r2SCAN+rVV10 gives a surface N atom (bonded to 2 H and Si, and to Hf of the adsorbate; 0.2 Å above the adsorbate-free surface's top heavy atom) beside the adsorbed product of the step N-H* + Hf(NEtMe)4 → N-Hf(NEtMe)3* + HNEtMe on β-Si₃N₄(0001) surface with 6.0 NH₂ and 6.0 NH groups per nm² (coverage 0.67 per nm²) (remark: the product may have lower forms) a distance from N to its nearest bonded H neighbour of 1.01 Å, a N-H bond length (max) of 1.02 Å, a r(N-Si) of 1.76 Å and a bond length between surface N and adsorbate Hf of 2.64 Å.